{"compound": "PtCoZr₄", "space_group": "P4/mcc", "system": "(101)-oriented surface, 8.3-Å-thick slab", "method": "HSE12+SOC", "remark": "doubtful: it includes the strain energy of another functional's geometry", "surface energy per unit area [J/m2]": 1.84}
{"compound": "potassium monouranate", "space_group": "I4/mmm", "system": "(001)-oriented surface, 6.6-Å-thick slab", "method": "GGA-PBEsol", "surface energy per unit area [J/m2]": 0.21}